Calculated properties

compound	case	theory	remark	core-level Al 2p3/2 binding-energy shift (relative to the substrate's own line) [eV]	initial-state part of the Al 2p3/2 shift (relative to the substrate's own line) [eV]	final-state (screening) part of the Al 2p3/2 shift (relative to the substrate's own line) [eV]
clean (10-10) surface of AlN	surface Al atom (bonded to 3 N, and to N of the adsorbate; 0.1 Å above the adsorbate-free surface's top heavy atom; one of 3 alike) beside reacted Hf(NEtMe)4 (split into C9H24HfN3 (on Al and N) and C3H8N (on Al)), coverage 0.59 per nm²	r²SCAN ΔSCF on r²SCAN+rVV10 geometries	its lab check passed, but had no case like this; other products may be lower	0.43	0.39	0.04